Task: estimate the r²SCAN+rVV10 result for the band of the twist of CH2 bonded to C and N (mixed with the wag of CH2 bonded to C and N; the higher in wavenumber of 2 such; one mode per cell) at the reacting site after the step O-H* + Hf(NEtMe)4 → O-Hf(NEtMe)3* + HNEtMe on Ge(100)-(2×1):H,OH (one of each per dimer, OH at the same end of every dimer in a row) (cell area 1.3 nm²) (remark: the product may have lower forms).
Answer: harmonic wavenumber 1332 cm-1

Task: estimate the ωB97X-D3(BJ) result for the gas-phase reaction MoOF4 + SiF(OSiH3)3 → Mo(OSi(OSiH3)3)F5 (second reactant: a molecular model of a fluoride; surface modeled: silica).
Answer: Si-F distance (broken bond, in the product) 3.50 Å, Si-F Mayer bond order (broken bond, in the product) 0.00, Mo-F distance (new bond in the product) 1.84 Å, Mo-F Mayer bond order (new bond in the product) 0.92, Si-O distance (new bond in the product) 1.68 Å and Si-O Mayer bond order (new bond in the product) 0.89

Q: What does ωB97M-V//ωB97X-D3(BJ) give for gaseous PdMe (name: methylpalladium)?
A: The ground-state spin multiplicity is 2.

Task: estimate the rev-vdW-DF2 result for surface-bound AlCl on the mixed Al/Ni-terminated (110) plane of NiAl (surface cell area 0.94 nm²).
Answer: work function (8.5 per nm²) 4.87 eV, mean Bader charge per adsorbate (8.5 per nm²) 0.81 e, work function (9.6 per nm²) 4.91 eV, mean Bader charge per adsorbate (9.6 per nm²) 0.73 e, work function (10.7 per nm²) 5.13 eV and mean Bader charge per adsorbate (10.7 per nm²) 0.71 e

Task: estimate the CCSD(T)//PBE0-D3(BJ) result for the gas-phase reaction MoO(OMe)4 → MoO(OMe)3 + OMe (remark: not checked against measurements).
Answer: bond dissociation enthalpy at 298 K 283.2 kJ/mol

Q: What does r²SCAN with HSE06 band edges + a polaron self-interaction correction give for Ba on Al's site in α-Al2O3 (R-3c) (in the growth that favours it most, with chemical potentials relative to the elements of -5.92 eV for Ba and -6.62 eV for Al) (remark: not converged with the cell's size; not checked against measurements)?
A: The formation energy with Fermi level at valence band top (charge 0) is 8.41 eV.

Q: What does one-shot HSE06 on r²SCAN+rVV10 orbitals and geometries give for a polar o-phase (Pca21) ZrO2 (001) film with 3 layers of metal ions and vacuum on both sides (polar c axis, OH⁻ groups added to the positive face and H⁺ ions to the negative face, 1 of each per 27 Å² surface cell) (remark: not checked against measurements; sensitive to the arrangement of H; the k-mesh can miss a band edge)?
A: The electron affinity (from the bulk band edge, polarization's positive face) is 2.03 eV and the electron affinity (from the bulk band edge, polarization's negative face) is 2.27 eV.

Task: estimate the r²SCAN result for a W atom (bonded to 3 O at 2.05 to 2.38 Å and 8 W at 2.63 to 3.29 Å; in the electrode's outer plane) in a stack of amorphous Al2O3 between W(110) electrodes with 6.2 more O per nm² (remark: one small model of the interface; the stack has a lower, rebuilt form).
Answer: Bader charge of W (ground state) 0.70 e

Task: estimate the G0W0 from r²SCAN + r²SCAN relaxation energies result for Ti at an interstitial site (Ti_i) in α-quartz germania (remark: a lower state may be missing; less sure for a partly filled d or f shell; an unsure finite-size correction; the host's gap may be too narrow; not converged with the cell's size; not checked against measurements).
Answer: transition level above valence band (+4/+2) 1.94 eV

Q: What does r²SCAN+rVV10 give for 3-atom Mo nucleus on a Ru(0001) substrate (energetically preferred flat adsorption geometry)?
A: The shortest Mo-Mo distance within the cluster is 2.49 Å, the shortest distance to a surface Ru atom is 2.46 Å, the net Bader charge on the cluster is 1.08 e, the net Hirshfeld spin moment on the cluster is 0.0 μB and the adhesion energy against the free cluster frozen in this shape (positive if bound) is 11.95 eV.

Q: What does r²SCAN give for tetragonal (P42/nmc) ZrO2 with Bi on 6.25% of the cation sites and compensating vacancies on 1.56% of the O sites (stress-free, one quasi-random Zr30Bi2O63 cell) (remark: not checked against measurements)?
A: The shortest edge of the pseudocubic cell is 5.121 Å, the middle edge of the pseudocubic cell is 5.124 Å and the longest edge of the pseudocubic cell is 5.258 Å.

Task: estimate the HSE06 on r²SCAN geometries result for a Ga atom (bonded to 5 O; to 4 O without the defect; 2.53 Å from the defect) (the lower in coupling of 2 such) at interstitial H (charge -1; as a hydroxyl; nearest metals Ga at 2.5 Å, Ga at 2.5 Å, Ga at 2.8 Å, Ga at 2.9 Å and In at 3.0 Å) in amorphous-phase InGaZnO4 (remark: such values missed their lab check; a learned potential made the glass; metals trap two of the electrons, and in HSE06 such forms are almost never as stable as charge +1; includes a lasting rearrangement of the glass).
Answer: quadrupole coupling C_Q of ⁷¹Ga 11.9 MHz

Task: estimate the transition-state theory on ωB97M-V//r²SCAN+rVV10 result for the reaction H2(g) + Cl* → H* + HCl(g) (exchange with a surface group; the two bonds swap partners) at a surface Si atom that is rebonded to a step on stepped Cl-covered Si(001)-(2×1) with SB steps of the rebonded type (4.73 nm² surface cell) (remark: not checked against measurements).
Answer: log10 of the rate of crossing the barrier in s⁻¹ (from the gas at 1 Torr, per free site, 400 °C) -10.7, log10 of the rate of crossing the barrier in s⁻¹ (from the gas at 1 Torr, per free site, 600 °C) -7.2, log10 of the rate of crossing the barrier in s⁻¹ (from the gas at 1 Torr, per free site, 800 °C) -5.1 and log10 of the rate of crossing the barrier in s⁻¹ (from the gas at 1 Torr, per free site, 1000 °C) -3.5

Q: What does HSE06 give for a N substitutional (N_C) in cubic diamond (carbon) (ground-state configuration in each charge state)?
A: The lowest principal value of the elastic dipole (positive if it expands the crystal) (charge 0) is -3.5 eV, the middle principal value of the elastic dipole (positive if it expands the crystal) (charge 0) is -3.5 eV and the highest principal value of the elastic dipole (positive if it expands the crystal) (charge 0) is 20.2 eV.

Task: estimate the r²SCAN result for Si-doped monoclinic Hf0.5Zr0.5O2 (P21/c) with 6.25% of cation sites substituted (film constrained in plane to the (001) net of the polar phase, biaxially strained by +3%, own lowest-energy orientation, alloy modeled by one Hf15Zr15Si2O64 SQS) (remark: not checked against measurements).
Answer: mean static permittivity (at fixed strain) 18.8, static permittivity normal to the film (at fixed strain, with its long axis in the film's plane and its twofold axis in the film's plane) 20.3, mean optical permittivity 4.57, lowest principal static permittivity (at fixed strain) 16.3, middle principal static permittivity (at fixed strain) 19.6 and highest principal static permittivity (at fixed strain) 20.7

Task: estimate the B2GP-PLYP-D3(BJ)//ωB97X-D3(BJ) result for the gas-phase dissociative ionization e⁻ + AlMe(OtBu) → Al(OtBu)⁺ + CH3 + 2 e⁻ (remark: not checked against measurements).
Answer: thermochemical threshold energy at 0 K 9.72 eV

Q: What does RPBE//r²SCAN+rVV10 give for the reaction Hf(NEtMe)4 → Hf(NEtMe)3* + NEtMe* (Hf(NEtMe)4 = tetrakis(ethylmethylamido)hafnium) on clean Mo(110) surface (1.12 nm² supercell) (remark: not checked against measurements)?
A: The reaction energy (from the separated reactants to the adsorbed products, with the surface annealed) is 0.56 eV.

Task: estimate the RPBE//rev-vdW-DF2 result for CH3N* → CH2N* + H* on the Si-terminated TaSi2(10-12) surface (remark: not checked against measurements; the surface itself rearranges).
Answer: reaction energy (each species adsorbed separately) 0.54 eV

Q: What does r²SCAN give for an O atom (bonded to 1 In, 1 Ga and 2 Zn; 2.97 Å from the defect) at interstitial H (charge -1; as H on metal; nearest metals In at 1.8 Å, Zn at 2.0 Å, In at 2.8 Å, Ga at 2.9 Å and Zn at 3.2 Å) in a-InGaZnO (In:Ga:Zn = 1:3:2) (remark: such values missed their lab check; a learned potential made the glass; usually not the lowest form at this charge)?
A: The quadrupole coupling C_Q of ¹⁷O is 3.06 MHz and the field-gradient asymmetry η is 0.58.

Task: estimate the r²SCAN-D4//ωB97X-D3(BJ) result for the gas-phase dissociative ionization e⁻ + Ru(C2Me2)(CO)3 → Ru(CO)3 + MeC≡CMe⁺ + 2 e⁻ (C2Me2: 2-butyne) (remark: not checked against measurements).
Answer: thermochemical threshold energy at 0 K 11.04 eV

Q: What does rev-vdW-DF2//r²SCAN+rVV10 give for butanethiol adsorbed on amorphous SiO2 with 4.1 OH per 100 Å² of surface (1.45 nm² supercell) (remark: not checked against measurements; one patch of a glass that a learned potential made; the slab has a lower form)?
A: The molecular adsorption energy (negative if bound) is -0.90 eV.

Q: What does scalar-relativistic r²SCAN give for a pair of neutral C and Se atoms in vacuum (lowest electronic state found, classical scattering, repulsive part of the potential, C projectile on a stationary Se target, lab-frame energy) (remark: not checked against measurements)?
A: The nuclear stopping cross section (at 115 eV) is 62.3 eV Å², the nuclear stopping cross section (at 346 eV) is 104 eV Å², the nuclear stopping cross section (at 1152 eV) is 157 eV Å² and the nuclear stopping cross section (at 3456 eV) is 198 eV Å².

Task: estimate the DD-r²SCAN result for S on Si's site in 4H-SiC (P63mc) (on the quasi-cubic site of Si, net spin 0 μB at charge 0 and 1 μB at charge -1, in a metastable form at charge 0) (remark: from an extrapolated curve; such barriers missed their lab check, and real ones can be far lower).
Answer: classical capture barrier from the configuration-coordinate curves (electron capture at charge 0) 0.00 eV

Q: What does DLPNO-CCSD(T)/CBS//B3LYP-D4 plus ωB97M-V/SMD solvation with no outer waters and a literature proton hydration energy give for the aqueous equilibrium C4H6NO4⁻ ⇌ C4H5NO4²⁻ + H⁺ (ligand, in any protonation state: L-aspartate) (remark: the same calculation in ωB97M-V/SMD missed its lab check; the method's mean absolute error on like measurements is 3.2 log units)?
A: The pKa at 25 °C is 13.9.